the scandium hafnium nitride Sc4HfN4 in I4/m, No. 87 was studied in r2SCAN, where its bulk modulus equals 179 GPa.